First-principles data

Within r2SCAN, an O atom (bonded to 3 Ga; 3.63 Å from the defect) at interstitial H (charge +1; as a hydroxyl; nearest metals Ga at 2.4 Å, Ga at 2.6 Å, Zn at 2.6 Å, Zn at 2.9 Å and Ga at 3.0 Å) in a-InGaZnO4 (low density, 5.53 g/cc) (remark: such values missed their lab check; a learned potential made the glass) is found to have an oxygen-17 quadrupolar coupling C_Q of 5.26 MHz and an electric field gradient asymmetry parameter of 0.30.